DFT results

Task: estimate the HSE06-D3(BJ)//r2SCAN+rVV10 result for the reaction O-H* + Hf(NMe2)4 → O-Hf(NMe2)3* + HNMe2 (Hf(NMe2)4 = tetrakis(dimethylamido)hafnium) at a full inhibitor layer of bis(dimethylamino)dimethylsilane (bound by SiMe2(NMe2)2 + H* → SiC4H12N* + C2H7N; 1.8 per nm²) on amorphous Al$_2$O$_3$ with 7.2 OH per 100 Å² of surface (lateral cell area: 1.11 nm²) (remark: not checked against measurements; one patch of a glass that a learned potential made; the slab has a lower form).
Answer: reaction energy to the adsorbed products, relative to the separated reactants -1.05 eV and reaction energy including product desorption, relative to the separated reactants -0.83 eV

Task: estimate the HSE result for a V$_\text{Si}$-V$_\text{C}$ pair in 4H-SiC (No. 186) (4H polytype, charge 0, spin 1, on the hexagonal site of Si and the quasi-cubic site of C, about Cs symmetry, nucleus: Si with 4 C at 1.83 to 1.90 Å, 1.83 Å from the atom with the most spin, mean of 2 alike) (remark: the ground state is unsure).
Answer: spin-up minus spin-down electron count in the atom's Voronoi cell 0.009 electrons, site-projected net spin of s character (PAW sphere) -0.002 electrons, p contribution to the site's PAW-sphere spin magnetisation -0.004 electrons and d-orbital spin population in the atom's PAW sphere 0.009 electrons

Q: What does r2SCAN+rVV10 give for the reaction SiH2Cl2(g) → SiH2Cl* + Cl* (dissociative adsorption) at the two atoms of one dimer (bare Si and bare Si) on otherwise H-saturated Si(001)(2×1) (2.36 nm² slab cell) (remark: this method missed its lab check on barriers)?
A: The forward reaction barrier from the adsorbed state is 0.05 eV, the TS energy vs. separated reactants is -0.34 eV, the ΔE‡_rev is 2.07 eV and the overall reaction barrier, maximum energy rise from any state to a subsequent state is 0.05 eV.

Q: What does one-shot HSE06 on r2SCAN+rVV10 orbitals and geometries give for a free-standing HfO$_2$ slab (parent phase: monoclinic P21/c, orientation: (110), cation layers: 8) (NH$_3$ adsorbed on both faces, 1 per 38 Å² on each) (remark: not checked against measurements; sensitive to the arrangement of H; the k-mesh can miss a band edge)?
A: The electron affinity E$_{vac}$ − E$_C$ (bulk E$_C$, avg. of both faces) is -0.16 eV.

Task: estimate the ωB97M-V//ωB97X-D3(BJ) result for the SnH(C$_2$H$_4$)⁺ + H + 2e⁻ channel in electron ionization of gaseous SnH$_2$(C$_2$H$_4$) (remark: not checked against measurements).
Answer: thermochemical onset at 0 K 9.17 eV

Q: What does transition-state theory on optB88-vdW//r2SCAN+rVV10 give for MoCl5 adsorbed on a full inhibitor layer of methanesulfonic acid (bound by MeSO3H → CH3SO3* + ½ H2; 6.1 per nm²) on clean W(110) surface (lateral cell area: 1.48 nm²) (remark: not checked against measurements; each molecule is taken to wait as the bound ion; the adsorbed precursor is ionized, so this holds only at about one per cell; with estimated vibrations)?
A: The k$_B$ T² d ln k$_{des}$/dT for molecular desorption at 400 °C is 1.73 eV, the log10 of the molecular desorption rate constant in s⁻¹ at 250 °C is 0.2, the log10 of the molecular desorption rate constant in s⁻¹ at 400 °C is 3.9 and the log10 of the molecular desorption rate constant in s⁻¹ at 550 °C is 6.3.

Task: estimate the HSE06 on r2SCAN geometries result for a Zn atom (bonded to 4 O; 2.28 Å from the defect) at an O vacancy holding two H (charge +2; as one H on metal and a hydroxyl; the missing O was bonded to 1 In and 3 Zn; nearest metals Zn at 1.8 Å, In at 2.0 Å, Zn at 2.4 Å, Zn at 2.4 Å and In at 3.6 Å) in amorphous In-Ga-Zn oxide (In:Ga:Zn = 5:1:6) (remark: such values missed their lab check; a learned potential made the glass; includes a lasting rearrangement of the glass).
Answer: ⁶⁷Zn NQCC (C_Q) 26.0 MHz

Q: What does PBE0-D3(BJ)//ωB97X-D3(BJ) give for the separation of gas-phase S(OH) into neutral S and OH fragments (remark: not checked against measurements)?
A: The bond strength (BDE, 0 K) is 3.31 eV.

Q: What does transition-state theory on ωB97M-V//r2SCAN+rVV10 give for the reaction N-H* + HfCpCl3 → N-Hf(C5H5)Cl2* + HCl (HfCpCl3 = trichloro(cyclopentadienyl)hafnium) on amorphous Si3N4 with 4.3 NH2 and 4.3 NH per nm² (1.16 nm² cell, gas at 10 Pa) (remark: r2SCAN+rVV10 missed its lab check on sticking probabilities; its edge-sharing tetrahedra may be unusually reactive; one patch of a glass that a learned potential made; the adsorbed by-product has given its proton to another atom; the slab has a lower form)?
A: The common logarithm of the net per-site reaction rate in s⁻¹ at 150 °C, competition from other reactions ignored is 2.4, the common logarithm of the net per-site reaction rate in s⁻¹ at 250 °C, competition from other reactions ignored is 3.1, the common logarithm of the net per-site reaction rate in s⁻¹ at 350 °C, competition from other reactions ignored is 2.1 and the common logarithm of the net per-site reaction rate in s⁻¹ at 450 °C, competition from other reactions ignored is 1.3.

Task: estimate the optB88-vdW//rev-vdW-DF2 result for surface decomposition of SiHI* to SiI* + H* on the Si termination of NiSi$_2$(111) (remark: the same calculation in rev-vdW-DF2 missed its lab check).
Answer: barrier height from the adsorbed reactant to the transition state 0.33 eV

Task: estimate the RPBE result for a Si DB backed by three Si atoms near the Si(001)/Al$_2$O$_3$ interface (0.9 Å into the Si from interface 1, the upper (001) face of Si against Al2O3, total charge 0, reaction: Si• + H2O → Si-OH + H) (remark: one path at one site in one model; the bonds that change differ from those named; the released atom ends up bonded, not free; not checked against measurements).
Answer: ΔE$_{TS}$ vs. DB⁰ + H$_2$O(g) 0.91 eV and final-state energy, E$_{FS}$, with the bare neutral dangling bond and H$_2$O in the gas phase as the energy zero -0.68 eV

Q: What does rev-vdW-DF2 give for SiHOC(CH$_3$)(CHC(CH$_3$)(O)) on Mo(321)?
A: The minimum adsorbate–surface C–Mo distance is 2.41 angstrom, the minimum adsorbate–surface O–Mo distance is 2.12 angstrom, the minimum adsorbate–surface H–Mo distance is 1.87 angstrom, the minimum adsorbate–surface Si–Mo distance is 2.44 angstrom, the length of the longest C-C bond within the adsorbed species is 1.51 angstrom and the length of the longest C-O bond within the adsorbed species is 1.44 angstrom.

Q: What does HSE give for interstitial F in β-Ga2O3 (C2/m) (with the pure elements as reservoirs) (remark: a lower state may be missing; not checked against measurements)?
A: The formation energy with the Fermi level at midgap is 0.43 eV, the defect charge state q (E$_F$ at midgap) is -1 e and the formation energy at the VBM for charge state -1 is 2.55 eV.

Task: estimate the r2SCAN with HSE06 band edges + a polaron self-interaction correction result for Na$_\text{Si}$ in sinoite (Si$_2$ON$_2$) (remark: an unsure finite-size correction; the host's gap may be too narrow; the carriers probably lie mostly on the host's atoms).
Answer: E(2-/3-) - E$_{VBM}$ 3.54 eV and E$_{CBM}$ - E(2-/3-) 3.08 eV

Task: estimate the transition-state theory with Eckart tunneling on ωB97M-V//ωB97X-D3(BJ) result for the gas-phase protolysis GeCl4 + N2H4 → GeCl3NHNH2 + HCl (remark: this method missed its lab check on rates).
Answer: log10 of the fraction of collisions leading to reaction at 100 °C (high-pressure limit) -11.9, log10 of the fraction of collisions leading to reaction at 200 °C (high-pressure limit) -10.4, log10 of the fraction of collisions leading to reaction at 300 °C (high-pressure limit) -9.5 and log10 of the fraction of collisions leading to reaction at 400 °C (high-pressure limit) -8.8

Q: What does LAK on r2SCAN geometries give for a Zn atom (bonded to 4 O; 3.97 Å from the defect) at interstitial H (charge -1; as H on metal; nearest metals Zn at 1.7 Å, In at 1.9 Å, Zn at 2.9 Å, In at 2.9 Å and In at 3.4 Å) in amorphous InGaZnO4 of low density (5.53 g/cm³) (remark: such values missed their lab check; a learned potential made the glass; usually not the lowest form at this charge)?
A: The ⁶⁷Zn NQCC (C_Q) is -22.1 MHz.

Q: What does LC-ωPBE give for a Ge dangling bond (backed by three Ge) near the interface of HfO2 on Ge(001) (0.7 Å into the Ge from interface 2, the lower (001) face of Ge against HfO2, total charge 0, reaction: Ge• + H2 → Ge-H + H) (remark: one path at one site in one model; the released atom ends up bonded, not free; an end point may not be fully relaxed; may include a change elsewhere in the stack; the path dips below its start; not checked against measurements)?
A: The formation energy of the initial state from the neutral dangling bond and gas-phase H$_2$ is 0.38 eV.

Task: estimate the ωB97X-D3(BJ) result for gaseous SbOCl3⁻ (doublet, anion of: trichlorooxoantimony).
Answer: largest Cl–Sb–O bond angle 109 °

Q: What does rev-vdW-DF2 give for the band of the antisymmetric As-H stretch of AsH2 bonded to Ge (one mode per cell) at the reacting site after the step AsH3(g) + H* → AsH2* + H2(g) (at a surface Ge atom) on H-covered Ge(111) (1.2 nm² cell) (remark: the product may have lower forms)?
A: The ω$_{harm}$ is 2076 cm^-1.

Q: What does r²SCAN give for an unsupported nanowire of diameter 0.65 nm with its axis along [110], made of TaP (No. 109) (10 atoms/cell, cell formula Ta$_5$P$_5$) (remark: partly reconstructed from the ideal cut)?
A: The average bond length change upon relaxation from the ideal cut is 5.3 % and the largest center-to-center distance between atoms across the nanowire is 4.8 angstrom.

Q: What does HSE give for a Si atom (bonded to 3 O at 1.63 to 1.64 Å and 1 N at 1.70 Å; bonded to the added N; 5.7 Å into the amorphous SiO2 from the interface) at an O vacancy with added NH (charge 0; 6.3 Å into the amorphous SiO2 from the interface) in a stack of amorphous SiO2 on amorphous InGaZnO4 (model 2) (remark: one small model of the interface)?
A: The ground-state IAO charge of Si is 1.78 e.

Task: estimate the ωB97M-V/SMD//B3LYP-D4 result for the first transition state in the aqueous cleavage of the Si-C bond of Si(CH2SiH3)(OH)2-CH2SiH3 (a cluster model of SiC or SiCO) by HF (3 further explicit waters, etchant at 1 mol/L, dissociative path; at this point: Si-C breaks and H transfer).
Answer: Si-C Wiberg bond order (bond to the leaving group) 0.54, q$_{IAO}$(central Si) 1.77 e and leaving-carbon IAO charge -1.11 e

Task: estimate the RPBE result for Au2/Co(0001) (lowest-energy flat-lying configuration).
Answer: minimum intra-cluster Au-Au bond length 2.95 angstrom, distance to the nearest surface Co atom 2.61 angstrom, sum of the Bader charges of the cluster atoms -0.61 e, net spin magnetization of the cluster by Hirshfeld partitioning 0.2 μ_B and adhesion energy of the cluster to the support, without cluster relaxation energy (positive = attractive) 3.56 eV

Task: estimate the RPBE//rev-vdW-DF2 result for the reaction RuO(tmm)* → RuO* + tmm* on Ru(0001) (tmm: trimethylenemethane).
Answer: barrier height from the adsorbed reactant to the transition state 0.46 eV